{"compound": "NiAs-type magnesium selenide (112̄4) surface", "method": "DFT (r2SCAN)", "ionization energy [eV]": 5.47}
{"compound": "scandium arsenide (ScAs)", "space_group": "P6₃/mmc", "system": "(0001) surface plane", "method": "DFT (r2SCAN)", "ionization energy [eV]": 4.65}